First-principles data

Q: What does HSE06 hybrid DFT give for the (11-20) face of Ir1 Ni1 Sr1 Zn1 [R3m] (6.3 Å thick film)?
A: The calculated bandgap is 0.0 eV.

Q: What does HSE06 hybrid DFT give for I$_\text{Te}$ in Cu1 Sb1 Te1 [P2$_{1}$3] (substituted fraction x = 1/8)?
A: The DOS within ~0.4 eV of E$_{F}$ is 0.478 states/eV per atom.

Task: estimate the r2SCAN meta-GGA result for chalcostibite copper antimony disulphide.
Answer: hole effective mass m$_{h}$* harmonically averaged over directions 6.070 m_0

Task: estimate the r2SCAN meta-GGA result for the (100) face of Ga2 La1 Pd1 Zn1 [I-4m2] (6.5 Å thick film).
Answer: work function 3.7 eV

Q: What does r2SCAN meta-GGA give for Si$_\text{Ge}$ in Ag2 Ge1 Mg1 S4 [Pmn2$_{1}$] (substituted fraction x = 1/4)?
A: The lattice constant a is 7.655 Å, the length of lattice vector b is 7.057 Å, the c is 6.571 Å, the average bond length at the dopant site (4 nearest neighbors) is 2.139 Å and the volumetric strain based on volume per atom is -0.769 %.

Task: estimate the MACE-MPA-0 (machine-learned potential) result for Mg substituting for Ca in CaRuZn [C2/m] (1 in 12).
Answer: energy of substitution 0.2 eV

Task: estimate the rev-vdW-DF2 result for the (100) face of Cu1 Ga1 N1 Sr1 [P4/nmm] (3.7 Å thick film) (remark: doubtful: it includes the strain energy of another functional's geometry).
Answer: specific surface energy 1.0 J/m²

Task: estimate the SOGGA11 result for neutral titanium on the potassium site (site 1 of 2) in K3TiTa2O9 [P-3m1, #164] (calculated in a cell of 30 atoms).
Answer: DOS within ~0.4 eV of E$_{F}$ 0.247 states/eV per atom

Q: What does DFT-LDA give for Hf$_\text{Ti}$ (14-fold site) in Al1 Fe4 Ga1 Ti2 [Pmma] (25% Hf doping)?
A: The DOS within ~0.4 eV of E$_{F}$ is 0.995 states/eV per atom, the spin polarization ratio near the Fermi energy is -39.75 %, the total spin moment m$_{s}$ of the cell is 5.908 Bohr magnetons and the largest local spin magnetic moment μ$_{spin}$ is 1.034 Bohr magnetons.

Task: estimate the DFT (PBEsol) result for the (100) surface of VNi [P4/nmm] (8.8 Å film).
Answer: DOS within ~0.2 eV of E$_{F}$ 1.282 states/eV per atom

Q: What does SCAN give for Te$_\text{S}$ in anhydrous magnesium sulfate [I-4] (substituted fraction x = 1/4)?
A: The lowest photon energy hν with α ≥ 10 μm⁻¹ is 5.122 eV, the 589 nm reflectivity is 3.816 %, the index of refraction n for 589 nm light is 1.486, the k (589 nm) is 0.000, the index of refraction n for 193 nm light is 1.506 and the k (193 nm) is 0.028.

Task: estimate the PBEsol+DMFT result for the (001) surface of CaNi4Si6 [I-42m] (12.6 Å film).
Answer: largest long-lived d-shell local moment in the paramagnetic state 0.037 Bohr magnetons, largest instantaneous d-shell magnetic moment 0.963 Bohr magnetons and mass enhancement m*/m 1.069

Task: estimate the HSE06 hybrid DFT result for Sr2UCoO6 [Fm-3m] (remark: doubtful).
Answer: DOS within ~0.4 eV of E$_{F}$ 0.348 states/eV per atom and spin polarization ratio near the Fermi energy -100 %

Q: What does DFT (PBEsol) give for the (11-20) surface of LaIrGe [P63/mmc] (6.4 Å film)?
A: The DOS within ~0.2 eV of E$_{F}$ is 1.091 states/eV per atom.

Task: estimate the TASK result for Rh$_\text{Ge}$ in alpha-quartz germanium(IV) oxide [P3$_{1}$21] (16.7% Rh doping).
Answer: total spin moment m$_{s}$ of the cell 1 Bohr magnetons and largest local spin magnetic moment μ$_{spin}$ 0.648 Bohr magnetons

Task: estimate the DFT-LDA result for the (110) face of Cu4 Ni1 Rh1 [P4/mmm] (5.4 Å thick film) (remark: doubtful).
Answer: work function 5.1 eV

Q: What does r2SCAN meta-GGA give for P$_\text{Sb}$ in Ba1 La1 Pd2 Sb2 [P-3m1] (substituted fraction x = 1/8)?
A: The energy of substitution is -0.2 eV.

Q: What does PET-OMat-S (machine-learned potential) give for neutral Mo$_\text{Ta}$ in Mo2 Ta1 W5 [I4/mmm] (32-atom cell, chemical potentials of the pure elements)?
A: The formation energy E$_{f}$ is 0.3 eV.

Q: What does MGGAC give for a film, in (001) orientation, of Bi4 Pt2 Rh1 (slab thickness of about 12 Å, surface indexed in the ordered cell)?
A: The work function is 4.4 eV.

Task: estimate the PET-OMat-S (machine-learned potential) result for neutral V$_\text{Co}$ in Co4 Nb1 Rh1 [F-43m] (24-atom cell, chemical potentials of the pure elements).
Answer: formation energy E$_{f}$ 1.3 eV

Task: estimate the r²SCAN+rVV10 result for IrNiSe4 [C2/m].
Answer: E$_{form}$ -0.3 eV per atom

Task: estimate the DFT (PBEsol) result for PtNi2 [C2/m].
Answer: DOS within ~0.2 eV of E$_{F}$ 1.562 states/eV per atom, spin polarization ratio near the Fermi energy -62.02 % and largest local spin magnetic moment μ$_{spin}$ 0.704 Bohr magnetons

Task: estimate the DFT (PBEsol) result for Cu1 O1 Se1 Y1 [P4/nmm].
Answer: E$_{form}$ -2.0 eV per atom

Q: What does DFT (PBEsol) give for the (11-20) face of Al4 Co3 [R3m] (5.4 Å thick film)?
A: The specific surface energy is 1.7 J/m².